First-principles data

PBEsol (partly with r2SCAN force constants) + T-matrix and Boltzmann transport run on 4H-carborundum (P6_3mc), lithium-on-carbon substitution (Li_C), 4H, C(k) site, q = -1, off-center Li (vacancy-interstitial-like), no phonon-carrier scattering, orientational average (remark: the same calculation in r2SCAN missed its lab check on dopants that give free carriers; the defect's scattering is probably a little low; rough, as it's largely extrapolated to long waves; from a small supercell, whose images affect the defect strongly) finished: lattice thermal conductivity at 300 K for a defect concentration of 1 × 10²¹ cm⁻³ = 72.4 W/mK